Q: What does DFT-PBE give for orthorhombic NbTiSi₂ (niobium titanium silicide) in Pmmm?
A: The transverse speed of sound in a polycrystal is 3.449 km/s and the elastic Debye temperature is 462.7 K.

Q: What does DFT-PBEsol give for trigonal GaAl₂As₃ (gallium aluminum arsenide) in P3m1?
A: The transverse speed of sound in a polycrystal is 3.103 km/s and the elastic Debye temperature is 361.9 K.

Task: estimate the DFT-PBEsol result for tetragonal GeSi₄C₅ in I-4.
Answer: transverse speed of sound in a polycrystal 6.851 km/s and elastic Debye temperature 1021 K

Q: What does DFT-PBEsol give for orthorhombic Ta-Mo compound TaMo in Cmmm?
A: The transverse speed of sound in a polycrystal is 2.478 km/s and the elastic Debye temperature is 326.4 K.

Q: What does DFT-PBEsol give for HfSn2GeO8 in Pm?
A: The transverse speed of sound in a polycrystal is 2.605 km/s and the elastic Debye temperature is 371.8 K.

Task: estimate the DFT-PBEsol result for zinc-blende CdTe in F-43m.
Answer: transverse speed of sound in a polycrystal 1.552 km/s and elastic Debye temperature 160.0 K
In experiments on CdTe (F-43m), the transverse speed of sound is 1.7 km/s (zincblende, 300 K) and the Debye temperature is 158 K.

Q: What does DFT-PBE give for orthorhombic BaGeO₃ in Amm2?
A: The transverse speed of sound in a polycrystal is 2.285 km/s and the elastic Debye temperature is 306.9 K.

Q: What does modified Tersoff (force field) give for Si?
A: The transverse speed of sound in a polycrystal is 5.444 km/s and the elastic Debye temperature is 660.1 K.
In experiments on it, the transverse speed of sound is 5.84 km/s (approximate) and the Debye temperature is 647 K (diamond, 0 K).

Task: estimate the DFT (LDA) result for cubic Mg-Bi compound Mg₃Bi in Pm-3m (remark: doubtful).
Answer: transverse speed of sound in a polycrystal 1.784 km/s and elastic Debye temperature 209.5 K

Q: What does DFT-PBE give for trigonal Cd₃SSeTe in P3m1 (remark: doubtful: the k-mesh, or the interpolation on it, may be too coarse)?
A: The transverse speed of sound in a polycrystal is 1.499 km/s and the elastic Debye temperature is 161.0 K.

Task: estimate the DFT-PBEsol result for monoclinic YAl₂InN₄ (yttrium aluminum indium nitride) in P2/m.
Answer: transverse speed of sound in a polycrystal 4.537 km/s and elastic Debye temperature 677.8 K

Q: What does DFT-PBEsol give for MoCoSi in F-43m?
A: The transverse speed of sound in a polycrystal is 3.499 km/s and the elastic Debye temperature is 486.6 K.

Q: What does DFT-PBE give for InCu7O4 in C2/m?
A: The transverse speed of sound in a polycrystal is 1.180 km/s and the elastic Debye temperature is 163.3 K.

Q: What does DFT-PBE give for hexagonal RbF (rubidium fluoride) in P6₃/mmc?
A: The transverse speed of sound in a polycrystal is 1.384 km/s and the elastic Debye temperature is 152.0 K.
In experiments on RbF (NaCl structure, Fm-3m), the Debye temperature is 212 K (298 K, from elastic constants). In experiments on RbF (rock salt, Fm-3m), the transverse speed of sound is 1.828 km/s (295 K, Hill average of single-crystal constants, ultrasonic pulse).

Q: What does PET-OMat-S (machine-learned potential) give for orthorhombic NaBiSe₂ (sodium bismuth selenide) in Imma?
A: The transverse speed of sound in a polycrystal is 1.892 km/s and the elastic Debye temperature is 208.4 K.

Q: What does DFT-r2SCAN give for InN in F-43m?
A: The transverse speed of sound in a polycrystal is 2.836 km/s and the elastic Debye temperature is 378.6 K.
When InN (wurtzite, P63mc) is measured, the Debye temperature is 660 K (calorimetric, calorimetry).